Task: estimate the r²SCAN-D4/SMD//B3LYP-D4 result for the aqueous cleavage of the Ga-O bond of Ga(OH)2(H2O)-OGa(OH)2(H2O) (a cluster model of Ga2O3) by HF with H3O⁺ (3 further explicit waters, etchant at 1 mol/L, its parts already together, a path on which the metal first binds the new group) (remark: this method missed its lab check; includes the metal's uptake of water; the metal may hold too few waters; forms with a further bridge, which can be much lower, were left out).
Answer: G(reactant complex) − G(separated reactants) at 25 °C -60.1 kJ mol⁻¹, Gibbs energy of activation Δ‡G for TS1 measured from the isolated reactants (formation of the Ga-F bond, 25 °C) -41.7 kJ mol⁻¹ and relative free energy of the product complex (PC) at 25 °C, with the sum of the isolated reactants set to zero -69.7 kJ mol⁻¹

Task: estimate the r²SCAN with a full core hole result for an O atom (neighbours Ga at 1.90 Å (which has 4 O), Ga at 2.02 Å (5 O), Zn at 2.06 Å (4 O), Zn at 2.12 Å (4 O); 3.36 Å from the defect) at an O vacancy (charge +2; the missing O was bonded to 1 Ga and 2 Zn; nearest metals Zn at 1.8 Å, Zn at 1.8 Å, Ga at 2.9 Å, Zn at 3.1 Å and Zn at 3.5 Å) in Ga-Zn-O in the amorphous phase (Ga:Zn at. ratio 1:5) (remark: such values missed their lab check; a learned potential made the glass).
Answer: shift in the O K-edge absorption threshold with respect to the same atom without the defect -0.03 eV and O K-edge absorption centroid shift relative to the same atom without the defect -0.16 eV

Q: What does DFT-r2SCAN give for a Zn atom (bonded to 4 O; 3.12 Å from the defect) at an O vacancy holding two H (charge 0; as two H on metals; the missing O was bonded to 1 In and 2 Ga; nearest metals Ga at 2.1 Å, In at 2.1 Å, Ga at 2.4 Å, Ga at 3.2 Å and In at 3.7 Å) in amorphous multicomponent oxide with In, Ga and Zn cations in a mole ratio of 3:2:1 (remark: such values missed their lab check; a learned potential made the glass)?
A: The ⁶⁷Zn quadrupole coupling constant (C_Q) is 17.0 MHz and the asymmetry η$_Q$ of the quadrupole coupling tensor is 0.80.

Q: What does transition-state theory on RPBE//r²SCAN+rVV10 give for the ligand transfer F* + NbCl5 → Cl* + NbFCl4, which hands Cl to a top Al atom (originally bonded to 4 F and 2 O) on AlOF (amorphous) (1.39 nm^2 surface supercell) (remark: r2SCAN+rVV10 missed its lab check on barriers; a higher saddle may lie on the way; a lower path may exist; one site of one small amorphous model; the barrier may be largely the molecule's release from another site; the products lie above the transition state; the starting site has a lower form)?
A: The log10 of the rate per empty site in s⁻¹ for gas-phase reactant at 1 Torr crossing the barrier at 250 °C is -12.0, the log10 of the rate per empty site in s⁻¹ for gas-phase reactant at 1 Torr crossing the barrier at 350 °C is -10.1, the lg(k/s⁻¹) at 150 °C, reactant already adsorbed is -5.2, the lg(k/s⁻¹) at 250 °C, reactant already adsorbed is -1.8 and the lg(k/s⁻¹) at 350 °C, reactant already adsorbed is 0.4.

Task: estimate the r²SCAN ΔSCF on r²SCAN+rVV10 geometries result for a C atom (bonded to H and 2 C; one of 3 alike) of intact adsorbed pyridine on (0001)-oriented hexagonal La$_2$O$_3$ with a hydroxylated surface carrying 10.0 OH sites per nm² (surface concentration Γ = 0.83 nm⁻²) (remark: its lab check passed, but had no case like this; one of several forms of this termination; the surface is metastable, as it has a lower form; a little less sure, as it converged slowly).
Answer: C 1s core ionization energy (relative to the vacuum level of the surface with no adsorbate, calibrated using one experimental peak) 289.83 eV

Q: What does harmonic transition-state theory on RPBE//rev-vdW-DF2 give for the dissociation of adsorbed CH$_3$CH(CH$_3$)OH into adsorbed CH$_3$CH(CH$_2$)OH and H on Rh(111) at an EtCp precoverage of 1.9 nm⁻² (cell cross-section 1.57 nm^2) (remark: any barrier to entering the layer is left out; may be too fast, as any rise to the separated fragments isn't counted)?
A: The log₁₀ of the reaction probability per gas-surface collision at 300 °C, without blocking by the layer is -12.6.

Q: What does r²SCAN ΔSCF on r²SCAN+rVV10 geometries give for an Al atom (in C4H10Al; bonded to 2 C, and to 2 N of the surface) of reacted AlEt3 (split into C4H10Al (on Al and N) and C2H5 (on Al)) on pristine AlN (10$\bar{1}$0) facet (surface concentration Γ = 1.08 nm⁻²) (remark: its lab check passed, but had no case like this; its calibration, in a metal, may not carry over; other products may be lower)?
A: The Al 2p3/2 core ionization energy (relative to the vacuum level of the surface with no adsorbate, calibrated using one experimental peak) is 78.47 eV.

Q: What does transition-state theory on HSE06-D3(BJ)//r²SCAN+rVV10 give for the etch step (*N)SiF3 + HCl(g) → *NH + SiClF3(g) (HCl breaking the last Si-N back bond; once the site has reacted with 2 HF) on β-Si3N4(0001) with 6.0 F and 6.0 NH per nm² (1.50 nm² cell) (remark: r2SCAN+rVV10 missed its lab check on barriers)?
A: The log10 reaction rate (s⁻¹ per free site, from gas, 1 Torr, 25 °C) is -17.0, the log10 reaction rate (s⁻¹ per free site, from gas, 1 Torr, 250 °C) is -8.7, the log10 reaction rate (s⁻¹ per free site, from gas, 1 Torr, 600 °C) is -4.3, the log10 of the rate constant in s⁻¹ for passage from the adsorbed state through the TS at 25 °C is -12.5, the log10 of the rate constant in s⁻¹ for passage from the adsorbed state through the TS at 250 °C is -2.5 and the log10 of the rate constant in s⁻¹ for passage from the adsorbed state through the TS at 600 °C is 2.8.